Simulation summary

- gas-phase reaction AuMe3(PMe3) → AuMe2(PMe3) + Me: PBE0-D3(BJ) (remark: not checked against measurements) bond dissociation enthalpy at 298 K 238.1 kJ/mol, reaction entropy at 298 K and 1 bar 184 J/(mol K)
- dissociative electron capture by gaseous Co(CO)(NO) to form the Co(CO)⁻ anion and neutral NO: ωB97M-V//ωB97X-D3(BJ) (remark: not checked against measurements; spin-contaminated) thermochemical threshold energy at 0 K 1.28 eV
- orthorhombic Pca2_1 HfO₂ with Al and Gd on 3.12% and 3.12% of the cation sites and compensating V_O on 1.56% of the O sites, zero pressure, one Hf₃₀AlGdO₆₃ SQS: r²SCAN+rVV10 (remark: not checked against measurements) mean optical permittivity 4.64
- amorphous 1:2:1 indium-gallium-zinc oxide, In atom (neighbours O at 2.15, 2.16, 2.19, 2.22, 2.27 and 2.29 Å; nearest metal Ga at 2.99 Å; 7.05 Å from the defect) at an O vacancy holding one H (charge 0; as H on metal; the missing O was bonded to 1 In and 2 Ga; nearest metals Ga at 1.9 Å, Ga at 1.9 Å, Zn at 3.0 Å, Ga at 3.1 Å and Ga at 3.2 Å): HSE06 on r²SCAN geometries (remark: a learned potential made the glass; this form is never the stable one in HSE06) net s spin on the atom (in its PAW sphere) 0.005 electrons, net p spin on the atom (in its PAW sphere) 0.003 electrons, net d spin on the atom (in its PAW sphere) 0.001 electrons
- amorphous 3:1:1 indium-gallium-zinc oxide, O atom (bonded to 3 In and 1 Ga at 1.87 to 2.20 Å), undefected host, quenched structure no. 2: LAK on r²SCAN geometries (remark: such values missed their lab check; a learned potential made the glass) quadrupole coupling C_Q of ¹⁷O 2.50 MHz
- gaseous SiCl3(OMe), name: trichloro(methoxy)silane: ωB97X-D3(BJ) Hirshfeld charge on the Si atom 0.41 e, least positive Hirshfeld charge on one Cl atom -0.10 e, most positive Hirshfeld charge on one Cl atom -0.09 e, Hirshfeld charge on the methoxo ligand -0.12 e
- monoclinic HfO₂, Rh_Hf, total spin moment of 0 μB in the -1 charge state and 1 μB in the -2 charge state: HSE06 hybrid DFT transition level above valence band (-1/-2) 4.18 eV, transition level below conduction band (-1/-2) 1.54 eV
- bilayer of WSSe (S-W-Se from the bottom) on WSe2 in AbA AcA stacking, stacking listed bottom to top, anions in uppercase, layers strained to a common in-plane lattice constant: rev-vdW-DF2 (remark: not checked against measurements) electrostatic potential step (vacuum above minus below) 664.8 mV